First-principles data

Q: What does r2SCAN on r2SCAN+rVV10 geometries give for a surface Mg atom (bonded to 5 O, and to N of the adsorbate; 0.1 Å above the adsorbate-free surface's top heavy atom) beside intact adsorbed NH3 on clean MgO(100) surface (surface coverage 0.71 nm⁻²)?
A: The Bader charge of Mg (ground state) is 1.68 e and the Bader charge of Mg (with the core hole, counting its charge) is 2.28 e.